r²SCAN run on monoclinic ScIn2AlN4 (space group P2/m) finished: lattice constant a = 5.482 Å, unit cell dimension b = 3.176 Å, unit-cell edge length c = 5.487 Å
r²SCAN run on TiTa2W3 (space group P4/mmm), Mo substituting for Ta, 1 in 8 finished: lattice constant a = 3.205 Å, unit-cell edge length c = 9.586 Å, mean dopant-site bond length (CN = 8) = 2.751 Å, atomic volume change ΔΩ/Ω0 = -0.637 %
r²SCAN run on tetragonal FeSi2, point defect Be_Fe, 1 in every 8 substituted finished: lattice constant a = 2.670 Å, unit-cell edge length c = 5.136 Å, mean dopant-site bond length (CN = 8) = 2.363 Å, atomic volume change ΔΩ/Ω0 = -0.200 %
r²SCAN run on stannite Cu2HgSnTe4, point defect Bi_Hg, 1 in every 4 substituted finished: lattice constant a = 6.305 Å, unit-cell edge length c = 12.47 Å, mean dopant-site bond length (CN = 4) = 3.042 Å, atomic volume change ΔΩ/Ω0 = 2.295 %